Task: estimate the DFT (r2SCAN) result for RbNaCuP (Pmmn).
Answer: E_f -0.4 eV per atom

Task: estimate the r2SCAN+D4 result for BiSb3O4(AsO4)4 (P1).
Answer: E_f -1.3 eV per atom

Q: What does hybrid DFT (HSE06) give for Sr15Ti16SnO48 (Fmm2) (no spin)?
A: The E_f is -3.2 eV per atom.

Q: What does r2SCAN+D4 give for Te6S3O20 (Pm)?
A: The E_f is -1.2 eV per atom.